Computed values

Formula  Symmetry  Functional  Remark  Result
Zn$_{2}$MgSrHF$_{7}$  Amm2  mBEEF  -  electron band mass 0.76 m_0
Al$_{3}$PtMg$_{3}$Si$_{2}$  P$\bar{6}$2m  r2SCAN  -  bulk resistivity at room temperature 11.8 micro-ohm cm
Ga4SSe3Te2  R3m  vdW-DF  -  DOS within ~0.2 eV of E$_{F}$ 0.264 states/eV per atom
CoFe$_{2}$  P$\bar{3}$m1  PBEsol  -  magnetization M 2.27 Bohr magnetons per atom
BaCoO2  Cmcm  r2SCAN  -  magnetization M 0.25 Bohr magnetons per atom
TiNb$_{5}$  C2/m  PET-OMAD-S (machine-learned potential)  without LO-TO splitting  ω$_{max}$(Γ) 185 1/cm
YHfGa6  P4/mmm  PBEsol  -  formation energy -0.50 eV/atom
CdNaRbF$_{6}$  P312  r2SCAN  doubtful: a missing or small moment may come from starting with too little spin, or none  frequency of the lowest Γ-point optical mode (negative values denote imaginary frequencies) 37.12 1/cm